Computed values

The model's 3 Ta atoms bonded to six N and two Ta in the electrode in a stack of TaN(001)/a-Al2O3/TaN(001) MIM structure was studied in PBEsol on r2SCAN geometries (remark: atoms' shifts narrowly missed their lab check; one small model of the interface; the stack has a lower, rebuilt form), where its initial-state ⟨ΔE_B⟩ of Ta 4f referenced to the mean line inside the electrode equals -0.39 eV, its lowest Ta 4f binding energy shift in the initial-state approximation, relative to the average binding energy in the electrode interior equals -0.53 eV and its highest tantalum 4f core-level binding-energy shift (initial state) from the average over the interior of the electrode equals -0.30 eV.